{"compound": "monoclinic AgMo3O14P2(100) slab", "space_group": "P21/m", "system": "top layer Ag, then O, from the bulk band edges", "method": "r2SCAN+U", "IP [eV]": 6.61}
{"compound": "Ag3AsS4", "space_group": "I-42m", "system": "(001) surface, ending in half a plane of Ag over 2 S, from the bulk band edges", "method": "r2SCAN", "IP [eV]": 5.43}
{"compound": "orthorhombic ZnAgPS4(110) slab", "space_group": "Pna21", "system": "top layer S, then AgS, from the bulk band edges", "method": "HSE06", "IP [eV]": 7.23}
{"compound": "rhombohedral indium chromium fluoride InCrF6(01-12) slab", "space_group": "R-3", "system": "top layer F, then 2 F, from the bulk band edges", "method": "r2SCAN+U", "IP [eV]": 8.99}
{"compound": "triclinic Ag2W2O7 (silver pyrotungstate)", "space_group": "P-1", "system": "(011) face, top layer Ag, then O, from the bulk band edges", "method": "HSE06", "IP [eV]": 6.59}
{"compound": "hexagonal lithium beryllium antimonide LiBeSb(10-10) slab", "space_group": "P63mc", "system": "top layer half a plane of Li, then BeSb, from the bulk band edges", "method": "HSE06", "IP [eV]": 3.15}
{"compound": "Ba3Sn2O7", "space_group": "I4/mmm", "system": "(112) surface, ending in Ba (out of BaO) over O (out of BaO) and 2 O, from the bulk band edges", "method": "HSE06", "IP [eV]": 5.07}
{"compound": "orthorhombic rubidium zinc sulfide Rb2Zn3S4(010) slab", "space_group": "Ibam", "system": "top layer Zn, then 2 S, from the bulk band edges", "method": "HSE06", "IP [eV]": 5.88}
{"compound": "orthorhombic Ti2Ag2P2S11(001) slab", "space_group": "Pnma", "system": "top layer 2 S, then 2 Ag, from the bulk band edges", "method": "r2SCAN+rVV10", "IP [eV]": 5.80}
{"compound": "BaCaGeS4", "space_group": "P21/m", "system": "(001) surface, ending in Ba over S, from the bulk band edges", "method": "HSE06", "IP [eV]": 3.91}
{"compound": "antifluorite diberyllium carbide(110) slab", "system": "top layer Be2C, then Be2C, from the bulk band edges", "method": "HSE06", "IP [eV]": 4.99}
{"compound": "triclinic C26H24MnN6O2S2(001) slab", "space_group": "P-1", "system": "top layer half a plane of Mn, then H, CN, N, C, C2H and HN, from the bulk band edges", "method": "r2SCAN+rVV10", "IP [eV]": 5.24}
{"compound": "orthorhombic KNOF2(210) slab", "space_group": "Pnma", "system": "top layer F, then N, from the bulk band edges", "method": "r2SCAN", "IP [eV]": 7.45}
{"compound": "monoclinic TiS3 (titanium trisulphide)", "space_group": "P21/m", "system": "(100) face, top layer S, then S and Ti, from the bulk band edges", "method": "r2SCAN+rVV10", "IP [eV]": 5.38}
{"compound": "trigonal K2TiF6 (potassium hexafluorotitanate(IV))", "space_group": "P-3m1", "system": "(01-11) face, top layer 2 F, then F, from the bulk band edges", "method": "r2SCAN", "IP [eV]": 9.42}
{"compound": "Cs2NaAl3F12", "space_group": "R-3m", "system": "(0001) surface, ending in half a plane of Na over Cs, from the bulk band edges", "method": "HSE06", "IP [eV]": 8.20}